Calculated properties

When a Si atom (in C5H16NSi, which has no bond to the surface; bonded to 3 C and N) of reacted SiMe3(NMe2) (turned into C5H16NSi (with H from the slab, with no bond to the surface)) on hydroxylated anatase TiO2(001), with 4.7 terminal OH per nm² (coverage 0.78 per nm²) is calculated with r2SCAN+rVV10 (remark: the real surface's full reconstruction is left out; other products may be lower), the shortest bond length Si-C is 1.85 Å, the longest bond length Si-C is 1.86 Å, the bond length Si-N is 1.85 Å and the height above the adsorbate-free surface's top heavy atom is 3.0 Å.
When a surface Si atom (bonded to 3 C, and to Hf of the adsorbate; 0.1 Å above the adsorbate-free surface's top heavy atom) beside the adsorbed product of the step Si-H* + HfCl4 → Si-HfCl3* + HCl on Si-face 4H-SiC(0001) with 1 ML of H in on-top sites (coverage = 1.02/nm2) is calculated with r2SCAN+rVV10 (remark: the product may have lower forms), the shortest bond length Si-C is 1.91 Å, the longest bond length Si-C is 1.93 Å and the bond length Si-Hf (to the adsorbate) is 2.89 Å.